Calculated properties

crystal & symmetry & system & method & remark & WF [eV] \\
\hline
Ba5RhAu2 & Pbam & (010) surface, 13.4 Å film & MS0 & doubtful: the cells may differ in a second way, such as a distortion that only some of them made, so their differences needn't come from the stated change & 2.30 \\
AgPd2Mg7(11-20) & P3m1 & d_slab = 4.6 Å & DFT-HSE06 & - & 3.47 \\
Y3N2(11-20) & R-3m & d_slab = 5.2 Å & HSE03 & - & 2.74 \\
Ti2CoS4(001) & C2/m & d_slab = 15.3 Å & DFT-r2SCAN & - & 5.10 \\
TaZrC2(010) & C2/m & d_slab = 4.8 Å & DFT-r2SCAN & - & 3.65 \\
Sc5CN4 & I4/m & (001) surface, 9.0 Å film & DFT-HSE06 & - & 4.40 \\
CuY2As2 & - & (11-20) surface slab, around 8 Å in thickness, indices relative to the ordered structure's axes & DFT-PBEsol & - & 3.68 \\
Cu3NiPt2(100) & C2/m & d_slab = 7.8 Å & HSE12s & - & 4.56 \\
Mn4UP2(100) & P42/mnm & d_slab = 3.5 Å & DFT (LDA) & doubtful & 4.86 \\
GaInAsSb(110) & P4mm & d_slab = 16.1 Å & DFT (LDA) & - & 4.51 \\
InBi2SbTe6 & - & (010) surface slab, ≈10-Å-thick layer with the outermost Sb substituted by V, indices in the ordered crystal's lattice basis & DFT-PBEsol & - & 4.30 \\
Pt5Rh2Mo2(100) & C2/m & d_slab = 8.2 Å & DFT-r2SCAN & - & 4.98 \\
Hf3NiGe2 & Pnma & (001) surface, 10.2 Å film & DFT-PBEsol & - & 4.22 \\
CuFeZr3(100) & C2/m & d_slab = 3.9 Å & DFT-HSE06 & - & 2.88 \\
AlTaTi & - & (10-10) surface slab, ~8 Å thick, outermost Al replaced by Ga & mBEEF & - & 4.07 \\
Zn4La(100) & Cmcm & d_slab = 9.4 Å & DFT-HSE06 & - & 3.80 \\
Pd2AuTe6 & P-31m & (10-10) surface, 12.3 Å film & DFT-HSE06 & - & 5.01 \\
Hf3N & R-3c & (11-20) surface, 11.0 Å film & DFT-PBEsol & - & 3.33 \\
Pt2FeTi & - & (100) surface slab, approximately 8 Å in thickness, {110}-oriented in the parent tetragonal frame, nickel in place of the outermost iron & DFT-PBEsol & doubtful & 4.70 \\
MnWVTi(110) & F-43m & d_slab = 4.2 Å & DFT-PBEsol & - & 4.50 \\
TaTi4N4(100) & I4/m & d_slab = 6.6 Å & r2SCAN+D3(BJ)-ATM+SOC & - & 2.89 \\
Zn2LaMg2 & - & (100) surface slab, ≈9-Å-thick layer with the outermost La substituted by Ce, indices in the ordered crystal's lattice basis & DFT-HSE06 & - & 3.36 \\
Mo2TiZrC4(010) & C2/m & d_slab = 6.2 Å & DFT-PBEsol & - & 3.89 \\
ZrB12(001) & Fm-3m & d_slab = 3.7 Å & DFT-r2SCAN & - & 6.06 \\